Computed values

According to MACE-MPA-0 (machine-learned potential), BaO₆PbTi₂ (#225) has a volume of 12.8 Å³ per atom.
At the DFT (r2SCAN) level, hcp Re (#194) (+3% biaxial strain in the (11-20) plane) (remark: doubtful) shows a mean Fermi velocity of 5.143 10⁵ m/s.
According to GFN1-xTB (tight binding), CGe₄Si₄Sn (#8) has a density of states within about 0.2 eV of the Fermi level of 0.090 states/eV per atom.
According to PW91, Ag₄Au (#166) has a density of states within about 0.2 eV of the Fermi level of 0.271 states/eV per atom.